DFT results

With r2SCAN+rVV10, we obtain for the band of the Si-O stretch of OH bonded to Si (the higher in wavenumber of 2 such; 3 modes per cell) at the reacting site before the step O-H* + HfCl4 → O-HfCl3* + HCl on α-quartz SiO₂(101̄0) slab with vicinal silanols at 7.6 per nm² (1.3 nm² per periodic cell) (remark: such values missed their lab check in r2SCAN+rVV10) an intensity-weighted mean harmonic frequency of 977 cm⁻¹ and a harmonic band position after H → D exchange of 974 cm⁻¹.